First-principles data

r²SCAN run on orthorhombic SnSiO₄ (Cmmm, No. 65), point defect Bi_Sn, sublattice concentration 1/4 (remark: doubtful) finished: net spin magnetic moment per cell = 0.499 Bohr magnetons, highest spin moment of any atom = 0.108 Bohr magnetons
r2SCAN0 run on trigonal SnSi₂CGe₂ (P3m1, No. 156), point defect B_Si (next to 1 C), doped with 25% boron, biaxially strained by -2% in the ordered crystal's own (0001) plane (remark: doubtful) finished: net spin magnetic moment per cell = 0.124 Bohr magnetons, highest spin moment of any atom = 0.045 Bohr magnetons
GGA-PBEsol run on HfGeO4 (I41/a), Al substituting for Ge, 25% Al finished: net spin magnetic moment per cell = 0.994 Bohr magnetons, highest spin moment of any atom = 0.074 Bohr magnetons
rVV10 run on trigonal WMoSTe₃ (P3m1, No. 156), point defect V_S (q = 0), 24-atom supercell (remark: doubtful) finished: net spin magnetic moment per cell = 0.125 Bohr magnetons, highest spin moment of any atom = 0.036 Bohr magnetons
LDA run on ScInAlN3 (P3m1), neutral Sc vacancy, 24-atom cell (remark: doubtful) finished: net spin magnetic moment per cell = 0.278 Bohr magnetons, highest spin moment of any atom = 0.027 Bohr magnetons
rev-vdW-DF2 run on trigonal Mo₂SeTe₃ (P3m1, No. 156), point defect Bi_Mo (next to 6 Te), -2.25% (0001) epitaxial strain, dopant fraction 1/8 (remark: doubtful) finished: net spin magnetic moment per cell = 0.315 Bohr magnetons, highest spin moment of any atom = 0.071 Bohr magnetons
PW91 run on orthorhombic BaCa₃Zn₂N₄ (Amm2, No. 38), point defect C_N (site 2 of 4), sublattice concentration 1/12 (remark: doubtful: the moment doesn't fit the electron count, so bands are partly filled on this k-mesh) finished: net spin magnetic moment per cell = 0.821 Bohr magnetons, highest spin moment of any atom = 0.228 Bohr magnetons
rev-vdW-DF2 run on trigonal WMo₃SSe₇ (P3m1, No. 156), point defect W_Se (q = 0) (site 5 of 7), 36-atom supercell (remark: doubtful: the moment doesn't fit the electron count, so bands are partly filled on this k-mesh) finished: net spin magnetic moment per cell = 1.25 Bohr magnetons, highest spin moment of any atom = 0.639 Bohr magnetons
revPBE run on Ba2ZrTiO6 (P4mm), neutral H interstitial, 30-atom cell (remark: doubtful) finished: net spin magnetic moment per cell = 0.259 Bohr magnetons, highest spin moment of any atom = 0.073 Bohr magnetons
r2SCAN+D3(BJ) run on monoclinic MgSnO₂ (Pm, No. 6), point defect Al_Sn (site 2 of 3), sublattice concentration 1/6 finished: net spin magnetic moment per cell = 0.999 Bohr magnetons, highest spin moment of any atom = 0.190 Bohr magnetons
GGA-PBEsol run on tetragonal SrTiO3 (I4/mcm), Br substituting for O (4-fold site), 16.7% Br finished: net spin magnetic moment per cell = 1 Bohr magnetons, highest spin moment of any atom = 0.281 Bohr magnetons
GGA-PBEsol run on rutile hafnium dioxide, point defect V_Hf (q = 0), 24-atom supercell (remark: doubtful) finished: net spin magnetic moment per cell = 3.967 Bohr magnetons, highest spin moment of any atom = 0.605 Bohr magnetons
GGA-PBEsol run on hexagonal Ge₃Si₃N₈ (P6̄, No. 174), point defect Si_N (q = 0) (next to 2 Ge and 1 Si), 28-atom supercell (remark: doubtful) finished: net spin magnetic moment per cell = 0.333 Bohr magnetons, highest spin moment of any atom = 0.039 Bohr magnetons
GGA-PBE run on BaPbO3 (Imma), N substituting for O (4-fold site), 8.33% N (remark: doubtful: the moment doesn't fit the electron count, so bands are partly filled on this k-mesh) finished: net spin magnetic moment per cell = 1.178 Bohr magnetons, highest spin moment of any atom = 0.681 Bohr magnetons
GGA-PBEsol run on rhombohedral InAl₃O₆ (R3, No. 146), point defect N_O (4-fold site), 8.33% N substitution finished: net spin magnetic moment per cell = 1 Bohr magnetons, highest spin moment of any atom = 0.543 Bohr magnetons
GGA-PBE run on monoclinic CdZnW₂O₈ (P2, No. 3), point defect N_O (site 2 of 4), 6.25% N substitution finished: net spin magnetic moment per cell = 0.998 Bohr magnetons
HSE run on trigonal copper indium diselenide (P3m1, No. 156), point defect Cu_In (q = 0), 36-atom supercell finished: net spin magnetic moment per cell = 0.000 Bohr magnetons, highest spin moment of any atom = 0.072 Bohr magnetons
GGA-PBEsol run on orthorhombic Cs₃Rb₃Cl₃IBr₂ (Cmm2, No. 35), point defect Te_Br, sublattice concentration 1/6 finished: net spin magnetic moment per cell = 1 Bohr magnetons
vdW-DF2 run on CdInAlO4 (Imma), Cu substituting for Cd, 1 in 4 finished: net spin magnetic moment per cell = 1 Bohr magnetons, highest spin moment of any atom = 0.554 Bohr magnetons
GGA-PBE run on tetragonal LaZnPO (P4/nmm, No. 129), point defect V_Zn (q = 0), -2.4% biaxial epitaxial strain on (001) (ordered-phase indexing), 32-atom simulation cell finished: net spin magnetic moment per cell = 0.026 Bohr magnetons, highest spin moment of any atom = 0.002 Bohr magnetons
GGA-PBEsol run on trigonal CdZnS₂ (P3m1, No. 156), point defect Mn_Zn (site 1 of 2), sublattice concentration 1/8 finished: net spin magnetic moment per cell = 4.998 Bohr magnetons, highest spin moment of any atom = 4.194 Bohr magnetons
WC run on orthorhombic lithium sulphide (Immm, No. 71), point defect Bi_S, +3.6% (110) epitaxial strain, dopant fraction 1/8 (remark: doubtful: the moment doesn't fit the electron count, so bands are partly filled on this k-mesh) finished: net spin magnetic moment per cell = 0.811 Bohr magnetons, highest spin moment of any atom = 0.255 Bohr magnetons
LDA run on trigonal WMoSe₃Te (P3m1, No. 156), point defect Se_W (q = 0) (next to 6 Se), 36-atom supercell finished: net spin magnetic moment per cell = 0.004 Bohr magnetons, highest spin moment of any atom = 0.001 Bohr magnetons
GGA-PBEsol run on spinel nickel germanate, point defect Sb_Ge, sublattice concentration 1/4 (remark: doubtful: the moment doesn't fit the electron count, so bands are partly filled on this k-mesh) finished: net spin magnetic moment per cell = 15.1 Bohr magnetons, highest spin moment of any atom = 1.501 Bohr magnetons
PBE+D3(BJ) run on monoclinic NbSeSBr₂ (C2/m, No. 12), point defect Sb_S, sublattice concentration 1/6 finished: net spin magnetic moment per cell = 0.999 Bohr magnetons, highest spin moment of any atom = 0.315 Bohr magnetons
GGA-PBE run on monoclinic LaYTa₂O₈ (P2, No. 3), point defect V_Ta (q = 0) (site 2 of 2), 24-atom supercell finished: net spin magnetic moment per cell = 1 Bohr magnetons, highest spin moment of any atom = 0.211 Bohr magnetons
r²SCAN run on tetragonal CaMnF₄ (I4/mcm, No. 140), point defect Ba_Ca, sublattice concentration 1/4 finished: net spin magnetic moment per cell = 20 Bohr magnetons, highest spin moment of any atom = 4.179 Bohr magnetons
GGA-PBEsol run on rhombohedral LiPt₂S₃ (R3̄m, No. 166), point defect Co_Pt (4-fold site), 25% Co substitution finished: net spin magnetic moment per cell = 1 Bohr magnetons, highest spin moment of any atom = 0.916 Bohr magnetons
GGA-PBE run on Ga3AlO6 (Cm), N substituting for O (site 3 of 6), 16.7% N (remark: doubtful) finished: net spin magnetic moment per cell = 1 Bohr magnetons, highest spin moment of any atom = 0.735 Bohr magnetons
r²SCAN run on orthorhombic SnGe₂N₄ (Imma, No. 74), point defect C_N (next to 3 Ge and 1 Sn), sublattice concentration 1/16 finished: net spin magnetic moment per cell = 1 Bohr magnetons, highest spin moment of any atom = 0.294 Bohr magnetons
GGA-PBEsol run on orthorhombic GeSi₃O₈ (Cmmm, No. 65), point defect Nb_Ge, sublattice concentration 1/4 finished: net spin magnetic moment per cell = 1 Bohr magnetons, highest spin moment of any atom = 0.754 Bohr magnetons
r²SCAN run on rhombohedral manganese metastannate (R3c, No. 161), point defect Ga_Sn, sublattice concentration 1/8 finished: net spin magnetic moment per cell = 0.584 Bohr magnetons, highest spin moment of any atom = 4.025 Bohr magnetons